Task: estimate the DFT (r2SCAN) result for an In atom (bonded to 5 O; to 6 O without the defect; 2.96 Å from the defect) at interstitial H (charge +1; as a hydroxyl; nearest metals Ga at 2.5 Å, Ga at 2.5 Å, In at 2.7 Å, In at 2.7 Å and In at 3.0 Å) in melt-quenched amorphous InGaZnO4 (quench rate 3 K/ps) (remark: such values missed their lab check, which had only other elements; a learned potential made the glass).
Answer: ¹¹⁵In nuclear quadrupole coupling constant (C_Q) -306 MHz and η (EFG) 0.17